Calculated properties

r2SCAN+rVV10 run on bare Mo(110) surface, surface Mo atom (bonded to 10 Mo, and to C of the adsorbate; level with the adsorbate-free surface's top heavy atom; one of 2 alike) beside intact adsorbed pyridine, coverage 0.89 per nm² finished: smallest bonded Mo–Mo distance = 2.64 Å, longest Mo-Mo bond distance = 3.16 Å, Mo(surface)-C(adsorbate) bond distance = 2.45 Å